{"formula": "Y-doped monoclinic ZrO₂ (P21/c) with Y on 6.25% of cation sites and charge-compensating vacancies on 1.56% of O sites", "case": "epitaxial constraint: polar phase (001), biaxial strain +1%, orientation of lowest energy for this phase, 1 SQS, Zr₃₀Y₂O₆₃", "xc": "LDA", "remark": "not checked against measurements", "shortest lattice parameter of the pseudocubic cell [angstrom]": 5.082, "b_pc (a_pc ≤ b_pc ≤ c_pc) [angstrom]": 5.224, "largest of the three pseudocubic cell lengths [angstrom]": 5.273}
{"formula": "reaction HN(CH3)2* → N(CH3)2* + H* on Si-terminated tetragonal MoSi2(112) precovered with 2.4 N(CH3)2 per nm²", "case": "surface cell area 1.24 nm²", "xc": "rev-vdW-DF2", "remark": "this method missed its lab check on clean surfaces' barriers; any barrier to entering the layer is left out", "apparent activation barrier, referenced to the gas-phase reactant [eV]": -0.23}
{"formula": "Ru(0001) (clean surface)", "case": "reaction Ru(chd)(CO)3 → Ru(chd)(CO)2* + CO* (Ru(chd)(CO)3 = tricarbonyl(1,3-cyclohexadiene)ruthenium) at a full inhibitor layer of ethanol (bound by EtOH → C2H5O* + ½ H2; 5.7 per nm²), less one molecule per cell,, 1.57 nm² supercell", "xc": "r2SCAN+rVV10", "remark": "the inhibitors move aside, over an unknown barrier", "shorter active Ru-C distance in the transition state [angstrom]": 1.88, "longer reacting Ru–C bond distance at the saddle point [angstrom]": 2.82}
{"formula": "hexagonal gallium nitride", "sg": "P6₃mc", "case": "WZ, uniaxial strain ⊥ (10-10), laterally clamped", "xc": "r²SCAN", "min. phonon freq. (15% tensile strain, small-supercell q-points, excl. Γ acoustic modes, imaginary if < 0) [THz]": 3.14}
{"formula": "bulk CaF2", "sg": "Fm-3m", "case": "etch reaction CaF2(s) + CH3COOH(g) → CaF(CH3COO)(g) + HF(g)", "xc": "HSE06-D3(BJ)//r2SCAN+rVV10", "remark": "only r2SCAN+rVV10 has a lab check's verdict", "overall energy of reaction per atom etched [eV]": 4.12}
{"formula": "gas-phase dissociative ionization e⁻ + SiH(NsBu2) → Si(NsBu2) + H⁺ + 2 e⁻", "xc": "B2GP-PLYP-D3(BJ)//ωB97X-D3(BJ)", "remark": "not checked against measurements", "thermochemical threshold at 0 K [eV]": 16.75}
{"formula": "CuCl(110)", "case": "reaction Cu(CNCH3)* + CNCH3(g) → Cu(CNCH3)2* at a top Cu atom (originally bonded to 3 Cl), 1.60 nm² cell", "xc": "HSE06-D3(BJ)//r2SCAN+rVV10", "remark": "not checked against measurements; the whole slab distorted, so it may not be the real surface", "reaction energy of the ligand uptake step [eV]": -0.93}
{"formula": "silicon", "case": "nearest-neighbor Zn_Si–C_Si pair, charge -1, Cs but nearly C3v symmetry, local vibrational mode: the 2nd highest of 3", "xc": "r²SCAN", "vibrational frequency in the harmonic approximation [cm⁻¹]": 660, "harmonic vibrational frequency (64-site supercell, single k-point) [cm⁻¹]": 647, "harmonic vibrational wavenumber after ¹²C → ¹³C isotopic substitution of the defect's C [cm⁻¹]": 639}
{"formula": "rearranged OH-bearing amorphous SiO₂ slab with 4.1 Cl atoms per nm² in place of OH", "case": "reaction OH(surface) + HCl(g) → Cl(surface) + H2O(g), 1.45 nm² surface cell", "xc": "r2SCAN+rVV10", "remark": "not checked against measurements; a rebuilt layer, which a real surface needn't reach; one patch of a glass that a learned potential made", "cumulative average reaction energy up to this coverage, starting from zero [eV]": 0.23, "avg. reaction energy, initial coverage 2.8 nm⁻², final coverage as stated [eV]": 0.25}
{"formula": "zinc-blende BP", "sg": "F-43m", "case": "interstitial Ni", "xc": "r2SCAN with HSE06 band edges", "remark": "a lower state may be missing; a further charge may be stable", "only stable charge state [e]": 0.00}
{"formula": "Cu3Al", "sg": "Pmmn", "case": "jump of one host Cu atom into a neighboring Cu vacancy, 2.56 Å jump with fractional vector 0, 0.5, 0, from the 4e Cu site to an equivalent one, with the a axis shorter than b", "xc": "r2SCAN + a wind-force scattering model", "remark": "this method missed its lab check", "K (= Z*_w·ρ, j ∥ jump direction, negative along the electron flow) [micro-ohm cm]": -124}
{"formula": "O* + HI* → OH* + I* on PtSi(011) (Si termination, cell axes b < a < c)", "xc": "optB88-vdW//rev-vdW-DF2", "remark": "not checked against measurements; the surface itself rearranges", "reaction energy E_rxn, non-interacting separate adsorbates [eV]": -2.26}